Computed values

Within DFT-r2SCAN, the (001) Mg2ZnO3 surface (space group P4/nmm) (12.7-Å-thick slab) is found to have a surface energy per unit area of 0.81 J m-2. Within r2SCAN+D3(BJ)-ATM, the (001) surface of K2TlCl3 (space group Immm) (6.7 Å film) is found to have a surface energy per unit area of 0.37 J m-2. the (11-20) CsAcSSe surface (space group R3m) (6.7-Å-thick slab) was studied in DFT-HSE06, where its surface energy per unit area equals 0.56 J m-2. Within DFT-r2SCAN, the (0001) Mg3Zr2 surface (space group R-3m) (12.9-Å-thick slab) is found to have a surface energy per unit area of 2.10 J m-2.